First-principles data

formula	space group	case	functional	density of states N(E) averaged over approximately E_F ± 0.4 eV [states/eV per atom]
NbTaAl6	Cmmm	Cd substituting for Al (site 2 of 3), 1 in 24	WC	0.214